We ran rev-vdW-DF2 on Ge_Rh in RhSi(011) (structure type MnP, Si termination, depth 3.3 Å) (indexed with b < a < c) (remark: a whole plane shifted sideways, so it may depend on the slab's size; metastable, as a structure with a displaced host atom lies lower) and found that its perpendicular height of germanium measured from the outermost atoms of the clean surface is -3.17 angstrom, its distance of Ge from the ideal lattice position is 0.17 angstrom, its minimum Ge–Si interatomic distance is 2.55 angstrom, its minimum Ge–Rh interatomic distance is 2.65 angstrom, its atoms-in-molecules (AIM) charge of germanium is 0.10 e and its max. host atom displacement is 0.44 angstrom.

We ran rev-vdW-DF2 on a single germanium atom substituted into the ruthenium lattice 4.6 Å beneath the (10-10) face and found that its perpendicular height of germanium measured from the outermost atoms of the clean surface is -4.61 angstrom, its distance of Ge from the ideal lattice position is 0.01 angstrom, its minimum Ge–Ru interatomic distance is 2.66 angstrom, its atoms-in-molecules (AIM) charge of germanium is 0.23 e and its max. host atom displacement is 0.04 angstrom.